DFT results

Formula	Space group	System	Functional	Remark	Result
α-Al2O3	R-3c	Bi on Al's site, charge -2, atom: Bi with 6 O at 2.15 to 2.77 Å, part of the defect	r²SCAN ΔSCF	such values missed their lab check, which had only other elements; the frozen core may make Bi's shifts too large	Bi 4f XPS chemical shift vs. Bi on the Al site (q = +2) -5.43 eV; initial-state component of the Bi 4f XPS chemical shift, referenced to bismuth substituting for aluminum in the +2 charge state -5.42 eV; final-state component of the Bi 4f CLS (vs. Bi_Al with q = +2) -0.01 eV
bixbyite diindium trioxide	-	Bi replacing In, charge 0, on the In site with 6 O at 2.13 to 2.23 Å, atom: Bi with 6 O at 2.25 to 2.36 Å, part of the defect	r²SCAN ΔSCF	such values missed their lab check, which had only other elements; the frozen core may make Bi's shifts too large; less sure, as charge may have moved towards the hole	Bi 4f XPS chemical shift vs. Bi on the In site (q = +2) -1.73 eV; final-state component of the Bi 4f CLS (vs. Bi_In with q = +2) 0.06 eV